1. bixbyite In₂O₃, gallium–gallium complex (Ga_In–Ga_In), lowest-energy structure taken separately for each charge: HSE06 (remark: the pair may not be bound; not checked against measurements) change in defect formation energy at -1.5% volumetric strain under hydrostatic deformation, charge state 0 -266 meV, change in defect formation energy at +1.5% volumetric strain under hydrostatic deformation, charge state 0 252 meV, strain-induced change in formation energy of the defect in charge state 0, most favourable orientation, (001) biaxial strain of -2% -389 meV, strain-induced change in formation energy of the defect in charge state 0, most favourable orientation, (001) biaxial strain of +2% 327 meV, change in defect formation energy at -1% strain under uniaxial stress along [110] for charge state 0, most favorable orientation -83 meV, change in defect formation energy at +1% strain under uniaxial stress along [110] for charge state 0, most favorable orientation 30 meV
2. corundum (Al₂O₃), germanium–zinc complex (Ge_Al–Zn_Al), lowest-energy structure taken separately for each charge: HSE06 (remark: the pair may not be bound; not checked against measurements) change in defect formation energy at -1.5% volumetric strain under hydrostatic deformation, charge state -2, Fermi level at the VBM 450 meV, change in defect formation energy at +1.5% volumetric strain under hydrostatic deformation, charge state -2, Fermi level at the VBM -442 meV, strain-induced shift in formation energy under -2% in-plane biaxial strain on (001), q = -2, E_F = E_VBM 1028 meV, strain-induced shift in formation energy under +2% in-plane biaxial strain on (001), q = -2, E_F = E_VBM -1449 meV, change in defect formation energy at -1% strain under uniaxial stress along [100] for charge state -2, most favorable orientation, Fermi level at the VBM 156 meV, change in defect formation energy at +1% strain under uniaxial stress along [100] for charge state -2, most favorable orientation, Fermi level at the VBM -292 meV
3. low quartz (SiO₂), fluorine–germanium complex (F_O–Ge_Si), lowest-energy structure taken separately for each charge: HSE06 (remark: the supercell may bias an open shell's anisotropy; not checked against measurements) change in defect formation energy at -1.5% volumetric strain under hydrostatic deformation, charge state 0 68 meV, change in defect formation energy at +1.5% volumetric strain under hydrostatic deformation, charge state 0 -68 meV, ΔE_form (-2% biaxial strain, (001) plane, q = 0) 147 meV, ΔE_form (+2% biaxial strain, (001) plane, q = 0) -167 meV, change in defect formation energy at -1% strain under uniaxial stress along [100] for charge state 0, most favorable orientation 21 meV, change in defect formation energy at +1% strain under uniaxial stress along [100] for charge state 0, most favorable orientation -55 meV
4. baddeleyite-type HfO₂, carbon–lanthanum complex (C_O–La_Hf), lowest-energy structure taken separately for each charge: HSE06 (remark: not checked against measurements) change in defect formation energy at -1.5% volumetric strain under hydrostatic deformation, charge state -1, Fermi level at the VBM 333 meV, change in defect formation energy at +1.5% volumetric strain under hydrostatic deformation, charge state -1, Fermi level at the VBM -346 meV, strain-induced shift in formation energy under +2% in-plane biaxial strain on (001), q = -1, E_F = E_VBM -574 meV, formation energy change ΔE_form at the VBM for defect charge -1 (uniaxial stress ∥ [100], -1% strain) 69 meV, formation energy change ΔE_form at the VBM for defect charge -1 (uniaxial stress ∥ [100], +1% strain) -77 meV
5. 4H-SiC, pair made of phosphorus incorporated on the silicon sublattice and vanadium incorporated on the silicon sublattice, lowest-energy structure taken separately for each charge: HSE06 (remark: the pair may not be bound; not checked against measurements) change in defect formation energy at -1.5% volumetric strain under hydrostatic deformation, charge state +2, Fermi level at the VBM -13 meV, change in defect formation energy at +1.5% volumetric strain under hydrostatic deformation, charge state +2, Fermi level at the VBM 12 meV, strain-induced shift in formation energy under -2% in-plane biaxial strain on (001), q = +2, E_F = E_VBM 189 meV, strain-induced shift in formation energy under +2% in-plane biaxial strain on (001), q = +2, E_F = E_VBM 119 meV, change in defect formation energy at -1% strain under uniaxial stress along [100] for charge state +2, most favorable orientation, Fermi level at the VBM 129 meV, change in defect formation energy at +1% strain under uniaxial stress along [100] for charge state +2, most favorable orientation, Fermi level at the VBM 43 meV
6. monoclinic Ga₂O₃, magnesium–sulfur complex (Mg_Ga–S_O), lowest-energy structure taken separately for each charge: HSE06 (remark: not checked against measurements) change in defect formation energy at -1.5% volumetric strain under hydrostatic deformation, charge state +3, Fermi level at the VBM 298 meV, change in defect formation energy at +1.5% volumetric strain under hydrostatic deformation, charge state +3, Fermi level at the VBM -304 meV, strain-induced shift in formation energy under -2% in-plane biaxial strain on (001), q = +3, E_F = E_VBM 231 meV, strain-induced shift in formation energy under +2% in-plane biaxial strain on (001), q = +3, E_F = E_VBM 50 meV, formation energy change ΔE_form at the VBM for defect charge +3 (uniaxial stress ∥ [100], -1% strain) -26 meV, formation energy change ΔE_form at the VBM for defect charge +3 (uniaxial stress ∥ [100], +1% strain) 32 meV
7. Si, aluminum–chromium complex (Al_Si–Crᵢ), lowest-energy structure taken separately for each charge: HSE06 change in defect formation energy at -1.5% volumetric strain under hydrostatic deformation, charge state +1, Fermi level at the VBM 116 meV, change in defect formation energy at +1.5% volumetric strain under hydrostatic deformation, charge state +1, Fermi level at the VBM -113 meV, strain-induced change in formation energy of the defect in charge state +1 with the Fermi level at the valence band maximum, most favourable orientation, (001) biaxial strain of -2% 200 meV, strain-induced change in formation energy of the defect in charge state +1 with the Fermi level at the valence band maximum, most favourable orientation, (001) biaxial strain of +2% -92 meV, change in defect formation energy at -1% strain under uniaxial stress along [110] for charge state +1, most favorable orientation, Fermi level at the VBM 78 meV, change in defect formation energy at +1% strain under uniaxial stress along [110] for charge state +1, most favorable orientation, Fermi level at the VBM -29 meV
8. wurtzite ZnO [P63mc], N on O's site next to Si on Zn's site, in its lowest form at each charge: HSE06 (remark: not checked against measurements) change in defect formation energy at -1.5% volumetric strain under hydrostatic deformation, charge state +1, Fermi level at the VBM -48 meV, change in defect formation energy at +1.5% volumetric strain under hydrostatic deformation, charge state +1, Fermi level at the VBM 43 meV, strain-induced shift in formation energy under -2% in-plane biaxial strain on (001), q = +1, E_F = E_VBM -48 meV, strain-induced shift in formation energy under +2% in-plane biaxial strain on (001), q = +1, E_F = E_VBM 50 meV, change in defect formation energy at -1% strain under uniaxial stress along [100] for charge state +1, most favorable orientation, Fermi level at the VBM 10 meV, change in defect formation energy at +1% strain under uniaxial stress along [100] for charge state +1, most favorable orientation, Fermi level at the VBM 23 meV